DFT results

Crystal	Symmetry	Theory	Average volume per atom [Å^3/atom]
SnSi3	P-4m2, no. 115	PBE	23.9